| crystal | system | theory | remark | result |
|---|---|---|---|---|
| the reaction SiBr3CH3* → SiBr3* + CH3* on Si-terminated TaSi2(10-12) | - | rev-vdW-DF2 | not checked against measurements | energy change of the surface reaction, each species adsorbed on its own -0.66 eV |
| amorphous ternary oxide containing indium and gallium in a mole ratio of 3 to 1 | O atom (neighbours In at 2.06 Å (which has 5 O), In at 2.07 Å (5 O), In at 2.14 Å (5 O); 1.8 Å from the defect) at an O vacancy holding one H (charge 0; as H on metal; the missing O was bonded to 4 In; nearest metals In at 1.9 Å, In at 2.0 Å, In at 2.4 Å, In at 3.8 Å and In at 3.8 Å) | r2SCAN | a learned potential made the glass; it may ionize in a larger cell; this form is never the stable one in HSE06 | spin-up minus spin-down s-electron count in the atomic PAW sphere 0.005 electrons; p contribution to the atom's net spin in its projector augmented-wave (PAW) sphere 0.030 electrons |
| gas-phase dissociative electron attachment e⁻ + BH(NMe3) → BH⁻ + NMe3 | - | PBE0-D3(BJ)//ωB97X-D3(BJ) | not checked against measurements; a ground state's spin is unsure | E_th (thermochemical, 0 K) 0.82 eV |
| gas-phase reaction CH3CH(CH3)CH2CH(CH3)CH3 → CH3CH(CH3)CH2CHCH3 + CH3 | - | a collision-limit estimate on ωB97M-V//PBE0-D3(BJ) with Lindemann falloff | not checked against measurements | log₁₀ k_ub (s⁻¹), upper bound at T = 300 °C and p(N2) = 100 Pa -13.2 |